Simulation summary

boundary diffusion of Cl in fcc Ir along the Σ11 (113)[1-10] symmetric tilt boundary was studied in PBEsol (remark: the same calculation in r2SCAN missed its lab check), where its energy of substitutional Cl relative to the lowest-energy Cl configuration there equals 0.00 eV and its excess energy of the Cl_Ir–V_Ir defect complex over the most favorable Cl state there equals 0.26 eV.